Task: estimate the r2SCAN+rVV10 result for BaInSnH (P3m1).
Answer: formation energy -0.6 eV per atom